Computed values

The (110) surface of orthorhombic AlCo₂Rh (#47) (4.2 Å thick film) was studied in DFT (LDA) (remark: doubtful: it includes the strain energy of another functional's geometry), where its specific surface energy equals 2.25 J/m².